Computed values

[SCAN] Hf3N4 (hafnium(IV) nitride) in I-43d: mean atomic volume = 15.0 Å³ per atom
[PET-OMAD-S (machine-learned potential)] Ge2Si in Cmcm: mean atomic volume = 21.7 Å³ per atom